First-principles data

Pd2Ag2Al (I4/mmm), (105) surface; DFT-PBEsol; work function: 4.79 eV
alpha-NbPt3(021) slab; DFT (r2SCAN); work function: 5.04 eV